DFT results

hexagonal Zr$_4$PbCdC$_2$ (space group P$\bar{6}$m2) | DFT-LDA (remark: doubtful: it includes the strain energy of another functional's geometry) | formation energy: -0.69 eV atom⁻¹
tetragonal Tl<sub>2</sub>SeCl<sub>4</sub>Br<sub>2</sub> (space group I4/mmm, tetragonal), biaxially strained by -3% in the (001) plane | DSH | calculated band-gap energy: 3.51 eV
orthorhombic Sn<sub>2</sub>IrMg (space group Cmcm, orthorhombic), +1.5% [001] uniaxial strain | PET-OMat-S (machine-learned potential) | V/N: 21.0 Å³ per atom
trigonal Rh<sub>8</sub>HfIn<sub>3</sub> (space group P3m1, trigonal), constrained to the Cd<sub>3</sub>HfRh<sub>8</sub> lattice | r2SCAN meta-GGA | mean nearest-neighbour distance: 2.685 angstrom | avg. NN distance at the In site (16 neighbors): 3.050 angstrom
orthorhombic AuRhTa<sub>12</sub>Sb<sub>2</sub> (space group Pmm2, orthorhombic), biaxially strained by +0.8% in the (001) plane | r2SCAN+SOC | V/N: 18.0 Å³ per atom
rhombohedral ScRbTe<sub>2</sub> (space group R-3m, rhombohedral) | GGA-PBEsol | G<sub>H</sub>: 19.28 GPa | Young's modulus (Voigt–Reuss–Hill average): 48.37 GPa | stiffness matrix element C11: 59.05 GPa | stiffness matrix element C12: 17.13 GPa | stiffness matrix element C13: 20.89 GPa
hexagonal Sn<sub>3</sub>Pd<sub>2</sub> (space group P6<sub>3</sub>/mmc, hexagonal), biaxially strained by -1.5% in the (10-10) plane | r2SCAN+D3(BJ) | V/N: 20.9 Å³ per atom
triclinic C<sub>6</sub>H<sub>16</sub>Al<sub>2</sub>Cl<sub>4</sub>N<sub>2</sub> (space group P-1, triclinic), -1% [010] uniaxial strain | rVV10 | strain energy: 0.134 meV/atom | uniaxial tensile stress (negative in compression): -0.159 GPa
orthorhombic WTa<sub>3</sub> (space group Immm, orthorhombic) | HSE06 hybrid DFT | transverse acoustic velocity v<sub>T</sub> in polycrystalline form: 2.306 km s⁻¹ | Debye temperature from elastic constants: 296.4 K
KHfTe2 (space group R3m) | HSE06 hybrid DFT | V/N: 31.0 Å³ per atom
cubic PbFeBa<sub>2</sub>O<sub>6</sub> (space group Fm-3m, cubic), external pressure of 12 GPa | PBEsol+U (remark: not the ground state) | net magnetic moment μ: 0.40 μ_B/atom
tetragonal Pd<sub>4</sub>Mo (space group I4/mmm, tetragonal) | PET-MAD-S 1.6 (machine-learned potential) (remark: without LO-TO splitting) | top zone-centre optical mode: 238 cm⁻¹
monoclinic InPt<sub>2</sub>Ca<sub>2</sub> (space group C2/c, monoclinic) | HSE06 hybrid DFT | calculated band-gap energy: 0.00 eV
tetragonal Sn<sub>3</sub>GaIr<sub>4</sub>La<sub>2</sub> (space group P-4m2, tetragonal) | SevenNet-0 (machine-learned potential) | V/N: 21.7 Å³ per atom
monoclinic Sn<sub>2</sub>Ag<sub>3</sub>Pd<sub>4</sub> (space group C2/m, monoclinic) | HSE06 hybrid DFT | density of states within about 0.2 eV of the Fermi energy: 0.259 states/eV per atom
monoclinic Pt<sub>3</sub>PdCo<sub>4</sub> (space group Cm, monoclinic), applied [100]–[010] shear of +0.75% | EAM (force field) | shear stress τ: 0.546 GPa
orthorhombic LuOBr (lutetium oxybromide) (space group Pmmn, orthorhombic) | HSE06+D3(BJ) | m<sub>e</sub>*: 0.36 m₀
tetragonal ZnAg<sub>2</sub>Ba<sub>2</sub>O<sub>2</sub>Te<sub>2</sub> (space group I4/mmm, tetragonal) | GGA-PBEsol | stiffness matrix element C44: 33.11 GPa | ν<sub>H</sub>: 0.297 | polycrystalline longitudinal elastic wave velocity v<sub>l</sub>: 3.745 km s⁻¹ | transverse acoustic velocity v<sub>T</sub> in polycrystalline form: 2.011 km s⁻¹ | Debye temperature from elastic constants: 241.3 K
Ca3Ga4Sn2 (space group C2/m) | PET-OMat-S (machine-learned potential) | lowest zone-center optical phonon frequency (negative if imaginary): 43.44 cm⁻¹
Ag2MnGaSe4 (space group Aem2) | r2SCAN meta-GGA | net magnetic moment μ: 0.52 μ_B/atom
monoclinic CuCr<sub>2</sub>S<sub>4</sub> (copper thiochromite) (space group P2/m, monoclinic) | PET-OMat-S (machine-learned potential) | relative energy vs. the I41/amd polymorph: 93.29 meV/atom
monoclinic HgPbSrO<sub>2</sub>Cl<sub>2</sub> (space group Cm, monoclinic), constrained to the BaPbHgO<sub>2</sub>Cl<sub>2</sub> lattice | MACE-MPA-0 (machine-learned potential) | bulk modulus K: 20 GPa
rhombohedral WGe<sub>4</sub>C<sub>5</sub> (space group R3m, rhombohedral) | PET-OMAD-S (machine-learned potential) | stiffness matrix element C44: 85.57 GPa | ν<sub>H</sub>: 0.256 | polycrystalline longitudinal elastic wave velocity v<sub>l</sub>: 6.762 km s⁻¹ | transverse acoustic velocity v<sub>T</sub> in polycrystalline form: 3.870 km s⁻¹ | Debye temperature from elastic constants: 557.9 K
TaAs (space group Pnma) | GGA-PBEsol | reflectivity at 589 nm: 44.35 % | n at 589 nm: 3.514 | n at 193 nm: 2.306 | 193 nm extinction coefficient: 2.542